Calculated properties

PBEsol run on iron diantimonide(010) slab (space group Pnnm), t_film = 12.9 Å (remark: doubtful) finished: WF = 4.7 eV
r²SCAN run on Pt3 Si2 Sr1 (space group P6_3/mmc), Au at the Pt position (7-fold site), sublattice concentration 1/18 (remark: doubtful) finished: density of states within about 0.4 eV of the Fermi energy = 0.370 states/eV per atom
SevenNet-0 (machine-learned potential) run on Ga1 Ir3 Zn2(010) slab (space group Cmmm), t_film = 19.1 Å finished: surface formation energy = 1.7 J m⁻²
HSE06 run on Co2 Mg1 Nb1 (space group P4/mmm) (remark: doubtful: it includes the strain energy of another functional's geometry) finished: formation enthalpy = -0.1 eV per atom
vdW-DF-C09 run on RbLi2InCl6 (space group R-3), (11-20) surface, 9.6 Å film finished: electron affinity χ = 4.0 eV
HSE06 run on wurtzite aluminum nitride (space group P6_3mc), Br at the N position, sublattice concentration 1/36 finished: calculated max. energy gap near EF = 4.983 eV, calculated energy separation between the highest filled and lowest empty states = 0.069 eV; vs measured: undoped AlN (adamantine, P63mc): band gap = 6.2 eV (300 K)
r²SCAN run on indium antimonide (space group Cmcm), Ga at the In position (site 1 of 2), 8.33% Ga substitution (remark: doubtful: the k-mesh, or the interpolation on it, may be too coarse) finished: density of states within about 0.4 eV of the Fermi energy = 0.371 states/eV per atom
PBEsol run on Fe2 Mn1 Ni3 (space group C2/m) (remark: doubtful: a reported test of magnetic order or of stability may not show what is said of it) finished: magnetic moment = 0.5 Bohr magnetons per atom